Al3PAs2 in I-4m2 (+1.6% biaxial strain in the (110) plane) was studied in DFT (LDA), where its energy relative to the unstrained structure equals 3.897 meV atom⁻¹ and its average in-plane stress (tensile positive) equals 1.790 GPa.
Hf<sub>2</sub>CaSrN<sub>4</sub> in P4mm, tetragonal (+1.6% biaxial (001) strain at constant perpendicular cell length) was studied in r2SCAN+D3(BJ), where its energy relative to the unstrained structure equals 7.442 meV atom⁻¹ and its average in-plane stress (tensile positive) equals 4.503 GPa.
Within DFT (LDA), VZnAgO<sub>4</sub> in I-4, tetragonal (+1.6% biaxial (100) strain at constant perpendicular cell length) is found to have an energy relative to the unstrained structure of 3.613 meV atom⁻¹ and an average in-plane stress (tensile positive) of 2.447 GPa.
Si<sub>2</sub>CN<sub>4</sub> in Aea2, orthorhombic (sheared by +2.25% between the [001] and [100] axes) was studied in DFT (LDA), where its energy relative to the unstrained structure equals 1.711 meV atom⁻¹ and its σ<sub>shear</sub> equals 1.844 GPa.
Within DFT (r2SCAN), LaGeN<sub>2</sub>F in Cmcm, orthorhombic (-1.6% uniaxial strain parallel to [100]) is found to have an energy relative to the unstrained structure of 1.542 meV atom⁻¹ and an applied uniaxial stress (σ > 0 for tension) of -1.948 GPa.
Within GFN1-xTB (tight binding), L12 trinickel silicide (+2% strain along [110], no Poisson relaxation) is found to have an energy relative to the unstrained structure of 2.061 meV atom⁻¹ and an applied uniaxial stress (σ > 0 for tension) of 1.372 GPa.
Al<sub>3</sub>GaZn<sub>2</sub>O<sub>8</sub> in R-3m, rhombohedral (under biaxial strain of +1.2% in the (0001) plane) was studied in DFT (r2SCAN), where its energy relative to the unstrained structure equals 3.669 meV atom⁻¹ and its average in-plane stress (tensile positive) equals 5.001 GPa.
AlGaSc<sub>3</sub>N<sub>5</sub> in R3m, rhombohedral (-3% uniaxial strain parallel to [0001]) was studied in DFT-PBEsol, where its energy relative to the unstrained structure equals 9.307 meV atom⁻¹ and its applied uniaxial stress (σ > 0 for tension) equals -7.528 GPa.
Al<sub>2</sub>Ga<sub>3</sub>BAs<sub>6</sub> in P3m1, trigonal (+1.6% biaxial (0001) strain at constant perpendicular cell length) was studied in MS2, where its energy relative to the unstrained structure equals 6.312 meV atom⁻¹ and its average in-plane stress (tensile positive) equals 2.904 GPa.
Within GFN1-xTB (tight binding), Cu<sub>2</sub>BeBrCl<sub>3</sub> in Cm, monoclinic (under biaxial strain of -2.4% in the (010) plane) is found to have an energy relative to the unstrained structure of 3.961 meV atom⁻¹ and an average in-plane stress (tensile positive) of -1.164 GPa.
YRh2NiB in P4/mmm (+2% uniaxial strain along [100], other dimensions held) was studied in PET-MAD-S 1.6 (machine-learned potential), where its energy relative to the unstrained structure equals 5.035 meV atom⁻¹ and its applied uniaxial stress (σ > 0 for tension) equals 5.626 GPa.
Zn<sub>2</sub>SSe in R3m, rhombohedral (+2% biaxial (0001) strain at constant perpendicular cell length) was studied in optB88-vdW, where its energy relative to the unstrained structure equals 7.712 meV atom⁻¹ and its average in-plane stress (tensile positive) equals 2.836 GPa.
Within DFT-PBEsol, double perovskite strontium aluminum tantalate (+2.4% strain along [001], no Poisson relaxation) is found to have an energy relative to the unstrained structure of 5.850 meV atom⁻¹ and an applied uniaxial stress (σ > 0 for tension) of 6.696 GPa.
Within DFT (r2SCAN), Ru<sub>2</sub>YGeSi in I4mm, tetragonal (under biaxial strain of +2% in the (001) plane) is found to have an energy relative to the unstrained structure of 12.53 meV atom⁻¹ and an average in-plane stress (tensile positive) of 5.781 GPa.
Within PET-OMAD-S (machine-learned potential), Ir<sub>2</sub>SbAsSe<sub>2</sub> in P2<sub>1</sub>, monoclinic (-2.25% uniaxial strain parallel to [001]) is found to have an energy relative to the unstrained structure of 7.811 meV atom⁻¹ and an applied uniaxial stress (σ > 0 for tension) of -6.027 GPa.
RbCd4P2As in R-3m (+1.5% biaxial strain in the (0001) plane, other dimensions held) was studied in DFT-PBEsol, where its energy relative to the unstrained structure equals 4.231 meV atom⁻¹ and its average in-plane stress (tensile positive) equals 1.712 GPa.
GaAlN2 in Pmc21 (-2% biaxial strain in the (001) plane) was studied in MACE-MPA-0 (machine-learned potential), where its energy relative to the unstrained structure equals 12.18 meV atom⁻¹ and its average in-plane stress (tensile positive) equals -9.108 GPa.
SiGe in P4<sub>3</sub>22, tetragonal (+2.4% strain along [001], no Poisson relaxation) was studied in DFT (r2SCAN), where its energy relative to the unstrained structure equals 5.355 meV atom⁻¹ and its applied uniaxial stress (σ > 0 for tension) equals 3.484 GPa.
Within PET-OMAD-S (machine-learned potential), Ru<sub>2</sub>WNbTa<sub>2</sub> in Cmmm, orthorhombic (+1.5% uniaxial strain parallel to [001]) is found to have an energy relative to the unstrained structure of 2.272 meV atom⁻¹ and an applied uniaxial stress (σ > 0 for tension) of 3.109 GPa.
In6As5N in P31m (+1% biaxial strain in the (10-10) plane) was studied in DFT (r2SCAN), where its energy relative to the unstrained structure equals 1.856 meV atom⁻¹ and its average in-plane stress (tensile positive) equals 1.184 GPa.
Within rMS-RPBEl, TiZrSr<sub>2</sub>O<sub>6</sub> in C2/m, monoclinic (+1.6% biaxial (001) strain at constant perpendicular cell length) is found to have an energy relative to the unstrained structure of 6.718 meV atom⁻¹ and an average in-plane stress (tensile positive) of 5.341 GPa.
CrMo<sub>2</sub>S<sub>2</sub>Se<sub>4</sub> in P3m1, trigonal (under biaxial strain of -1% in the (0001) plane) was studied in rVV10 (remark: not the ground state; doubtful), where its energy relative to the unstrained structure equals 2.565 meV atom⁻¹ and its average in-plane stress (tensile positive) equals -2.012 GPa.
Within DFT-PBEsol, ZnCuAgSiSe<sub>4</sub> in I-4, tetragonal (under biaxial strain of +1% in the (100) plane) is found to have an energy relative to the unstrained structure of 0.952 meV atom⁻¹ and an average in-plane stress (tensile positive) of 0.686 GPa.
NaRbS in P4/nmm, tetragonal (+0.5% uniaxial strain parallel to [001]) was studied in DFT (r2SCAN), where its energy relative to the unstrained structure equals 0.050 meV atom⁻¹ and its applied uniaxial stress (σ > 0 for tension) equals 0.128 GPa.